DFT results

We ran r²SCAN on Ca₂Mg₃Cu [R3̄m] and found that its basal-plane resistivity due to electron-phonon scattering at 300 K is 11.46 μΩ·cm, its c-axis ρ_e-ph at 300 K is 12.06 μΩ·cm, its λ is 0.282 and its mean free path l_e of conduction electrons at 300 K is 11.99 nm.
We ran r²SCAN on ScRhAu₂ [I4/mmm] and found that its basal-plane resistivity due to electron-phonon scattering at 300 K is 22.50 μΩ·cm, its c-axis ρ_e-ph at 300 K is 10.07 μΩ·cm, its λ is 0.167 and its mean free path l_e of conduction electrons at 300 K is 15.99 nm.
When Ru₅CoAl₆ [P4/mmm] is calculated with GGA-PBEsol, the basal-plane resistivity due to electron-phonon scattering at 300 K is 8.287 μΩ·cm, the c-axis ρ_e-ph at 300 K is 14.94 μΩ·cm, the λ is 0.328 and the mean free path l_e of conduction electrons at 300 K is 8.189 nm.
We ran r²SCAN on ZnIr₂Sn₂ [P3̄m1] (constrained to the MgIr₂Sn₂ lattice) and found that its basal-plane resistivity due to electron-phonon scattering at 300 K is 22.07 μΩ·cm, its c-axis ρ_e-ph at 300 K is 43.25 μΩ·cm, its λ is 0.682 and its mean free path l_e of conduction electrons at 300 K is 5.595 nm.